{"formula": "ordered In0.5Ga0.5Se", "case": "isolated sheet, 2L, θ = 180°, Se-over-hollow registry", "xc": "PBE+D3(BJ)", "remark": "doubtful", "IP [eV]": 5.72}
{"formula": "tin(IV) sulfide", "case": "isolated sheet, 2L, θ = 180°, S atop S", "xc": "LDA", "IP [eV]": 6.86}
{"formula": "indium monoselenide", "case": "isolated sheet, 2L, θ = 180°, Se atop Se", "xc": "r²SCAN", "IP [eV]": 6.02}
{"formula": "germanium carbide", "case": "isolated sheet, 2L, θ = 180°, C atop C", "xc": "GGA-PBE", "IP [eV]": 4.66}
{"formula": "zirconium(IV) sulfide", "case": "isolated sheet, 2L, θ = 180°, S atop S", "xc": "HSEsol", "IP [eV]": 6.97}
{"formula": "S1 Se1 Sn1", "case": "isolated sheet", "xc": "optB86b-vdW", "remark": "doubtful", "IP [eV]": 6.13}
{"formula": "WS2", "case": "sheet, two layers, turned 180°, S over W", "xc": "GGA-PBE", "IP [eV]": 5.12}
{"formula": "molybdenum diselenide", "case": "isolated sheet, 2L, θ = 180°, Se-over-hollow registry", "xc": "HSE", "IP [eV]": 5.49}
{"formula": "Sb2 Sn1 Te4", "case": "isolated sheet, 2L, parallel orientation, Te eclipsing Te", "xc": "LDA", "IP [eV]": 5.15}
{"formula": "BiSbS3", "case": "sheet, two layers, turned 180°, S over Bi", "xc": "r2SCAN+D3(BJ)", "remark": "doubtful", "IP [eV]": 6.11}
{"formula": "LuTlPI", "case": "sheet, two layers, parallel, Tl over I", "xc": "rVV10", "remark": "doubtful", "IP [eV]": 5.46}
{"formula": "Ge2 S5 Sb2", "case": "isolated sheet", "xc": "rev-vdW-DF2", "IP [eV]": 5.74}
{"formula": "bismuth triselenide", "case": "isolated sheet", "xc": "PBE+D4", "IP [eV]": 5.93}
{"formula": "indium monotelluride", "case": "isolated sheet", "xc": "HSE", "IP [eV]": 5.83}
{"formula": "gallium(II) selenide", "case": "isolated sheet, 2L, θ = 180°, Se-over-hollow registry", "xc": "r2SCAN+D3(BJ)", "IP [eV]": 5.69}
{"formula": "As1 Sb1 Se2 Te1", "case": "isolated sheet, bilayer, 180° twist, Se on top of Te", "xc": "PBE+D3", "remark": "doubtful", "IP [eV]": 5.02}
{"formula": "Zn2PBr", "case": "sheet, two layers, parallel, Br over Br", "xc": "PBE+D3(BJ)", "remark": "doubtful", "IP [eV]": 4.29}
{"formula": "GeBrI", "case": "sheet", "xc": "GGA-PBE", "remark": "doubtful", "IP [eV]": 6.41}
{"formula": "manganese disulfide", "case": "isolated sheet", "xc": "r²SCAN", "remark": "not the ground state", "IP [eV]": 5.77}
{"formula": "Bi2SeTe2", "case": "sheet, two layers, turned 180°, Te over Te", "xc": "PBE+D3", "IP [eV]": 5.18}
{"formula": "BP", "case": "sheet", "xc": "LDA", "IP [eV]": 5.27}
{"formula": "lead diiodide", "case": "isolated sheet, 2L, θ = 180°, I aligned over a deeper I atom", "xc": "r2SCAN+D3(BJ)", "IP [eV]": 6.51}
{"formula": "Bi2Te3", "case": "sheet, two layers, parallel, Te over a deeper Te", "xc": "HSE06@PBE", "IP [eV]": 5.06}
{"formula": "MoTe2", "case": "sheet, two layers, turned 180°, Te over a hollow", "xc": "LDA", "IP [eV]": 5.10}